Simulation summary

[rev-vdW-DF2] the reaction Al(CH3)Cl2* → Al(CH3)Cl* + Cl* on Al/Cu-terminated η2-CuAl(001) (axes b < c < a) (remark: this method missed its lab check): activation energy from the adsorbed reactant = 0.50 eV, saddle-point energy with respect to the gaseous reactant = -1.56 eV
[r2SCAN+rVV10//rev-vdW-DF2] SiI₃N(CH₃)₂* → N(CH₃)₂* + SiI₃* on the Mo/Si-terminated tetragonal MoSi₂(110) surface (remark: the same calculation in rev-vdW-DF2 missed its lab check): activation energy from the adsorbed reactant = 1.23 eV, saddle-point energy with respect to the gaseous reactant = -1.52 eV
[RPBE//rev-vdW-DF2] the reaction CH3CH2OH* → CH2CH2OH* + H* on Ru(0001) precovered with 1.3 hfac per nm², 1.59 nm² cell, hfac: hexafluoroacetylacetonate: activation energy from the adsorbed reactant = 0.97 eV, reverse barrier height, E_b,rev, from products at infinite separation on the surface = 0.74 eV
[rev-vdW-DF2] HCOOH* → CHOH* + O* on Rh(211) at a MeCp precoverage of 1.7 nm⁻², surface cell area 1.78 nm² (remark: this method missed its lab check on clean surfaces' barriers; the layer has a lower arrangement that the search missed): activation energy from the adsorbed reactant = 0.84 eV, reverse barrier height, E_b,rev, from products at infinite separation on the surface = 1.06 eV
[r2SCAN+rVV10//rev-vdW-DF2] reaction Ti(N(CH3)2)2Cl* → Ti(N(CH3)2)Cl* + N(CH3)2* on N/Ti-terminated TiN(100) (remark: the same calculation in rev-vdW-DF2 missed its lab check): activation energy from the adsorbed reactant = 1.55 eV
[rev-vdW-DF2] decomposition of adsorbed CH₃C to adsorbed CH₃ and adsorbed atomic carbon on Al-terminated NiAl(100) (remark: this method missed its lab check): activation energy from the adsorbed reactant = 1.43 eV
[r2SCAN+rVV10//rev-vdW-DF2] the reaction CH3CHCH2N(CH3)CH3* → CH3CHCHN(CH3)CH3* + H* on Ni/Si-terminated NiSi(010) (axes b < a < c) (remark: the same calculation in rev-vdW-DF2 missed its lab check; a much lower path may exist): activation energy from the adsorbed reactant = 1.37 eV
[rev-vdW-DF2] reaction Ru(Me-amd)2* → Ru(CH3NC(CH3)NCH2)(Me-amd)* + H* on Al/Ru-terminated RuAl(110), Me-amd: N,N'-dimethylacetamidinate (remark: this method missed its lab check): activation energy from the adsorbed reactant = 0.61 eV
[r2SCAN+rVV10//rev-vdW-DF2] Al–Cp bond cleavage in CpAl(N(CH₃)₂)2* yielding Al(N(CH₃)₂)2* and surface-bound Cp on the Al/Ir termination of IrAl(110) (remark: the same calculation in rev-vdW-DF2 missed its lab check; an adsorbate's ring lies on the surface, and has nearly left its metal; the barrier may be too low, as DFT didn't follow the whole path): activation energy from the adsorbed reactant = 0.60 eV
[RPBE//rev-vdW-DF2] reaction Ir(CH2CHCHCH2)(Cp)* → Ir(CH2CHCHCH)(Cp)* + H* on Ir(100) (remark: the reactant is unbound in this method, so this means little): activation energy from the adsorbed reactant = 0.81 eV
[optB88-vdW//rev-vdW-DF2] the reaction SiH(CH3)3* → SiH(CH3)2* + CH3* on Mo(110) precovered with 10.7 Si per nm², 1.12 nm² cell (remark: the same calculation in rev-vdW-DF2 missed its lab check on clean surfaces' barriers): activation energy from the adsorbed reactant = 1.39 eV, saddle-point energy with respect to the gaseous reactant = 0.82 eV
[optB88-vdW//rev-vdW-DF2] reaction CH3CH(CH2)CH3* → CH3C(CH2)CH3* + H* on Al-terminated θ-CuAl2(001) precovered with 2.7 (Cp) per nm², surface cell area 1.83 nm² (remark: the same calculation in rev-vdW-DF2 missed its lab check on clean surfaces' barriers; the layer rearranges into a higher form than its reference, and a lower one may exist): activation energy from the adsorbed reactant = 1.21 eV, reverse barrier height, E_b,rev, from products at infinite separation on the surface = 1.28 eV